Computed values

Mo2 Nb1 W3(110) surface (No. 74), 8.1-Å-thick slab by r2SCAN+SOC → density of states within about 0.2 eV of the Fermi energy 0.711 states/eV per atom
Ag1 Ba1 Si1(001) surface (No. 198), 6.8-Å-thick slab by r2SCAN (remark: doubtful) → density of states within about 0.2 eV of the Fermi energy 0.469 states/eV per atom
Ag1 In3(11-20) surface (No. 187), 6.5-Å-thick slab by PBEsol (remark: doubtful) → density of states within about 0.2 eV of the Fermi energy 0.394 states/eV per atom
Bi1 Fe1 O4(110) surface (No. 109), 7.3-Å-thick slab by HSE06 → density of states within about 0.2 eV of the Fermi energy 0.135 states/eV per atom, spin polarisation near the Fermi level 99.98 %, maximum atom-resolved spin moment 3.174 Bohr magnetons
Al1 Cu1 Pd1 Zn1(110) surface (No. 216), 4.2-Å-thick slab by HSE06 (remark: doubtful: the k-mesh, or the interpolation on it, may be too coarse) → density of states within about 0.2 eV of the Fermi energy 0.435 states/eV per atom
L21 Ni2CuSb by r2SCAN+rVV10 → density of states within about 0.2 eV of the Fermi energy 0.463 states/eV per atom, avg. Fermi velocity v_F 6.812 10⁵ m/s
Ir1 La1 Ni2(11-20) surface (No. 160), 4.2-Å-thick slab by HSE06 → density of states within about 0.2 eV of the Fermi energy 0.465 states/eV per atom
Bi1 O2 Sc2(101) surface (No. 139), 3.5-Å-thick slab by PBEsol → density of states within about 0.2 eV of the Fermi energy 0.301 states/eV per atom
Sc3Zr2Co2 (C2/m), (001) surface, 22.3 Å film by BEEF-vdW → density of states within about 0.2 eV of the Fermi energy 1.267 states/eV per atom
Ru5 W1(10-10) surface (No. 189), 16.3-Å-thick slab by PBEsol → density of states within about 0.2 eV of the Fermi energy 1.039 states/eV per atom
Al1 Ga3 La1(100) surface (No. 107), 6.7-Å-thick slab by HSEsol (remark: doubtful) → density of states within about 0.2 eV of the Fermi energy 0.324 states/eV per atom
Bi1 Cs1 Na2 (No. 164) by r2SCAN+SOC → density of states within about 0.2 eV of the Fermi energy 0.062 states/eV per atom